| crystal | space group | system | method | result |
|---|---|---|---|---|
| BiAuSe2 | P3m1, No. 156 | at 2 GPa | PBEsol | length of lattice vector a 4.240 Å; unit-cell edge length c 6.913 Å; volumetric mass density 8.699 g/cm^3; average nearest-neighbor distance ⟨dNN⟩ 2.688 Å; distance from bismuth to the closest atom in its first coordination shell 2.855 Å; largest Bi–ligand distance in the first coordination shell 2.882 Å |
| Ag3GdBr6 | R-3, No. 148 | - | PBE+U | computed Eg sampled on the k-grid (possibly larger than the full-zone gap, set to 0 when less than 0.1 eV) 2.40 eV |